Simulation summary

| compound | functional | remark | result |
|---|---|---|---|
| gas-phase reaction ZnMe(NEtMe) → Zn(NEtMe) + Me | r2SCAN-D4//PBE0-D3(BJ) | the same calculation in ωB97M-V missed its lab check | bond dissociation enthalpy at 298 K 295.0 kJ/mol |
| gas-phase reaction Zr(nPr)(NMe2)3 → Zr(NMe2)3 + nPr | CCSD(T)//PBE0-D3(BJ) | not checked against measurements | bond dissociation enthalpy at 298 K 291.3 kJ/mol |
| gas-phase reaction ScCp2(OMe) → ScCp2 + OMe | CCSD(T)//PBE0-D3(BJ) | not checked against measurements | bond dissociation enthalpy at 298 K 456.5 kJ/mol |
| the gas-phase reaction SnMe3(CF3) → SnMe3 + CF3 | r2SCAN-D4//PBE0-D3(BJ) | - | bond dissociation enthalpy at 298 K 268.8 kJ/mol |
| gas-phase reaction SeHF → SeH + F | r2SCAN-D4//PBE0-D3(BJ) | - | bond dissociation enthalpy at 298 K 320.4 kJ/mol |
| gas-phase reaction BMe2(NEt2) → BMe2 + NEt2 | ωB97M(2)//PBE0-D3(BJ) | not checked against measurements | bond dissociation enthalpy at 298 K 521.7 kJ/mol |
| gas-phase reaction AlMe2(OCH2CF3) → AlMe2 + OCH2CF3 | PBE0-D3(BJ) | not checked against measurements | bond dissociation enthalpy at 298 K 475.9 kJ/mol; reaction entropy at 298 K and 1 bar 173 J/(mol K) |
| gas-phase reaction In(NMe2)2(OiPr) → In(NMe2)2 + OiPr | ωB97M-V//PBE0-D3(BJ) | not checked against measurements | bond dissociation enthalpy at 298 K 309.0 kJ/mol; Gibbs energy of reaction at 298 K and 1 bar 255 kJ/mol; Gibbs energy of reaction at 500 K and 1 bar 214 kJ/mol; Gibbs energy of reaction at 700 K and 1 bar 173 kJ/mol |
| gas-phase reaction Ga(NH2)2(NMe2) → Ga(NH2)2 + NMe2 | PBE0-D3(BJ) | not checked against measurements | bond dissociation enthalpy at 298 K 300.1 kJ/mol; reaction entropy at 298 K and 1 bar 180 J/(mol K) |
| gas-phase reaction PCl4 → PCl3 + Cl | CCSD(T)//PBE0-D3(BJ) | - | bond dissociation enthalpy at 298 K 79.6 kJ/mol |
| the gas-phase reaction Ga(NMe2)(OH)2 → Ga(NMe2)(OH) + OH | CCSD(T)//PBE0-D3(BJ) | not checked against measurements | bond dissociation enthalpy at 298 K 435.9 kJ/mol |
| gas-phase reaction SMe → S + Me | r2SCAN-D4//PBE0-D3(BJ) | not checked against measurements | bond dissociation enthalpy at 298 K 300.8 kJ/mol |